Calculated properties

gaseous IrF2(NH2), name: amidodifluoroiridium by binary-encounter-Bethe (BEB) theory on G0W0 levels//ωB97X-D3(BJ) (remark: not checked against measurements) -> total electron-impact ionization cross section at 10 eV 0.226 Å², total electron-impact ionization cross section at 12 eV 0.861 Å², total electron-impact ionization cross section at 15 eV 1.89 Å², total electron-impact ionization cross section at 20 eV 4.08 Å², total electron-impact ionization cross section at 30 eV 7.42 Å², total electron-impact ionization cross section at 50 eV 10.4 Å²
gaseous Ge(OH)(OtBu), name: (tert-butoxo)(hydroxo)germanium by binary-encounter-Bethe (BEB) theory on G0W0 levels//ωB97X-D3(BJ) (remark: not checked against measurements) -> total electron-impact ionization cross section at 10 eV 0.0524 Å², total electron-impact ionization cross section at 12 eV 0.479 Å², total electron-impact ionization cross section at 15 eV 2.20 Å², total electron-impact ionization cross section at 20 eV 6.26 Å², total electron-impact ionization cross section at 30 eV 12.2 Å², total electron-impact ionization cross section at 50 eV 17.3 Å²
gaseous Sn(OEt)4, name: tetraethoxotin by binary-encounter-Bethe (BEB) theory on Hartree-Fock orbitals with an ωB97M-V threshold (remark: not checked against measurements) -> total electron-impact ionization cross section at 10 eV 0.0353 Å², total electron-impact ionization cross section at 12 eV 0.469 Å², total electron-impact ionization cross section at 15 eV 2.38 Å², total electron-impact ionization cross section at 20 eV 8.26 Å², total electron-impact ionization cross section at 30 eV 18.1 Å², total electron-impact ionization cross section at 50 eV 27.1 Å²
gaseous WF3Cl, name: chlorotrifluorotungsten by binary-encounter-Bethe (BEB) theory on G0W0 levels//ωB97X-D3(BJ) (remark: not checked against measurements; a ground state's spin is unsure) -> total electron-impact ionization cross section at 10 eV 0.120 Å², total electron-impact ionization cross section at 12 eV 0.403 Å², total electron-impact ionization cross section at 15 eV 1.07 Å², total electron-impact ionization cross section at 20 eV 3.11 Å², total electron-impact ionization cross section at 30 eV 6.55 Å², total electron-impact ionization cross section at 50 eV 9.74 Å²
gaseous SeMe(OtBu), name: (tert-butoxo)(methyl)selenium by binary-encounter-Bethe (BEB) theory on Hartree-Fock orbitals with an ωB97M-V threshold (remark: not checked against measurements) -> total electron-impact ionization cross section at 10 eV 0.485 Å², total electron-impact ionization cross section at 12 eV 1.07 Å², total electron-impact ionization cross section at 15 eV 2.54 Å², total electron-impact ionization cross section at 20 eV 6.50 Å², total electron-impact ionization cross section at 30 eV 12.5 Å², total electron-impact ionization cross section at 50 eV 17.6 Å²
gaseous RhH(OAc)2, name: bis(acetato)hydridorhodium by binary-encounter-Bethe (BEB) theory on G0W0 levels//ωB97X-D3(BJ) (remark: not checked against measurements) -> total electron-impact ionization cross section at 10 eV 0.102 Å², total electron-impact ionization cross section at 12 eV 0.723 Å², total electron-impact ionization cross section at 15 eV 2.65 Å², total electron-impact ionization cross section at 20 eV 7.12 Å², total electron-impact ionization cross section at 30 eV 14.0 Å², total electron-impact ionization cross section at 50 eV 20.2 Å²
gaseous GeH2(SiH3), name: dihydrido(silyl)germanium by binary-encounter-Bethe (BEB) theory on G0W0 levels//ωB97X-D3(BJ) (remark: not checked against measurements) -> total electron-impact ionization cross section at 10 eV 0.304 Å², total electron-impact ionization cross section at 12 eV 0.805 Å², total electron-impact ionization cross section at 15 eV 2.40 Å², total electron-impact ionization cross section at 20 eV 4.95 Å², total electron-impact ionization cross section at 30 eV 8.06 Å², total electron-impact ionization cross section at 50 eV 9.65 Å²
gaseous GeMe2Br, name: bromodimethylgermanium by binary-encounter-Bethe (BEB) theory on G0W0 levels//ωB97X-D3(BJ) (remark: not checked against measurements) -> total electron-impact ionization cross section at 10 eV 0.273 Å², total electron-impact ionization cross section at 12 eV 1.15 Å², total electron-impact ionization cross section at 15 eV 3.12 Å², total electron-impact ionization cross section at 20 eV 6.78 Å², total electron-impact ionization cross section at 30 eV 11.4 Å², total electron-impact ionization cross section at 50 eV 14.5 Å²
gaseous GeH3(SH), name: (sulfanyl)germane by binary-encounter-Bethe (BEB) theory on G0W0 levels//ωB97X-D3(BJ) (remark: not checked against measurements) -> total electron-impact ionization cross section at 10 eV 0.0267 Å², total electron-impact ionization cross section at 12 eV 0.451 Å², total electron-impact ionization cross section at 15 eV 1.85 Å², total electron-impact ionization cross section at 20 eV 4.25 Å², total electron-impact ionization cross section at 30 eV 7.27 Å², total electron-impact ionization cross section at 50 eV 9.07 Å²
gaseous CpH, name: cyclopentadiene by binary-encounter-Bethe (BEB) theory on G0W0 levels//ωB97X-D3(BJ) (remark: not checked against measurements) -> total electron-impact ionization cross section at 10 eV 0.261 Å², total electron-impact ionization cross section at 12 eV 0.752 Å², total electron-impact ionization cross section at 15 eV 2.04 Å², total electron-impact ionization cross section at 20 eV 4.68 Å², total electron-impact ionization cross section at 30 eV 8.65 Å², total electron-impact ionization cross section at 50 eV 11.8 Å²
gaseous PtHMe(cod), name: (1,5-cyclooctadiene)hydrido(methyl)platinum by binary-encounter-Bethe (BEB) theory on G0W0 levels//ωB97X-D3(BJ) (remark: not checked against measurements) -> total electron-impact ionization cross section at 10 eV 0.913 Å², total electron-impact ionization cross section at 12 eV 2.64 Å², total electron-impact ionization cross section at 15 eV 6.64 Å², total electron-impact ionization cross section at 20 eV 13.9 Å², total electron-impact ionization cross section at 30 eV 24.2 Å², total electron-impact ionization cross section at 50 eV 32.0 Å²
gaseous FeH2(CO)4, name: tetracarbonyldihydridoiron by binary-encounter-Bethe (BEB) theory on Hartree-Fock orbitals with an ωB97M-V threshold (remark: not checked against measurements) -> total electron-impact ionization cross section at 10 eV 0.0739 Å²
gaseous Mo(SiMe3)F5, name: pentafluoro(trimethylsilyl)molybdenum by binary-encounter-Bethe (BEB) theory on G0W0 levels//ωB97X-D3(BJ) (remark: not checked against measurements) -> total electron-impact ionization cross section at 10 eV 0.0164 Å², total electron-impact ionization cross section at 12 eV 0.227 Å², total electron-impact ionization cross section at 15 eV 1.28 Å², total electron-impact ionization cross section at 20 eV 5.62 Å², total electron-impact ionization cross section at 30 eV 12.7 Å², total electron-impact ionization cross section at 50 eV 19.4 Å²